{"compound": "orthorhombic Hf2VCN2", "space_group": "Immm", "method": "DFT-LDA", "remark": "doubtful", "electronic density of states near the Fermi level (within about 0.2 eV) [states/eV per atom]": 0.454}
{"compound": "monoclinic Sc2GaAlO6", "space_group": "Cm", "system": "-2% uniaxial strain along [010]", "method": "HSE06 hybrid DFT", "theoretical direct band gap [eV]": 4.653}